DFT results

Ti3TaN (titanium tantalum nitride) (#221) / DFT-r2SCAN / interband contribution to ε2 at 0.5 eV: 23 / interband contribution to ε2 at 0.75 eV: 37 / interband contribution to ε2 at 1 eV: 34 / interband contribution to ε2 at 1.25 eV: 36 / interband contribution to ε2 at 1.5 eV: 34 / interband contribution to ε2 at 2 eV: 22
Lu5Pb3 intermetallic (#193) / DFT-r2SCAN / interband contribution to ε2 at 0.5 eV: 24 / interband contribution to ε2 at 0.75 eV: 21 / interband contribution to ε2 at 1 eV: 20 / interband contribution to ε2 at 1.25 eV: 19 / interband contribution to ε2 at 1.5 eV: 17 / interband contribution to ε2 at 2 eV: 25